DFT results

We ran WC on Ti2Si2MoC5 (P3m1) and found that its N(E) within ~0.2 eV of EF is 0.380 states/eV per atom. When trigonal Hg₄STe₃ (#156) is calculated with r2SCAN (remark: without LO-TO splitting), the highest-frequency Γ mode without LO–TO splitting is 237 1/cm. We ran r²SCAN+D3(BJ) on GeI3 (R-3) and found that its cell volume per atom is 43 Å^3/atom. When tetragonal AgMn₂SbTe₄ (#121) is calculated with SevenNet-l3i5 (machine-learned potential) (remark: not the ground state), the formation energy from the elements is -0.1 eV atom⁻¹. We ran r2SCAN on trigonal Sc₂GaF₉ (#164) (-3.6% uniaxial strain along [0001], other dimensions held) (remark: doubtful) and found that its harmonic average of the effective mass of holes over crystal directions is 3.071 m_e. We ran PBEsol on Nb2MoGe2 (P4/mbm) and found that its calculated E_gap is 0.0 eV. When Zr2IrRh3 (R-3m) is calculated with PET-OMat-S (machine-learned potential), the C44 is 84.24 GPa, the VRH Poisson's ratio is 0.305, the polycrystalline longitudinal sound velocity is 5.395 km s⁻¹, the S-wave velocity of the polycrystalline material is 2.857 km s⁻¹ and the Debye temperature ΘD from the average sound velocity is 371.7 K. When KYIn2Cl6 (R3) is calculated with MACE-MPA-0 (machine-learned potential), the bulk elastic modulus is 12 GPa.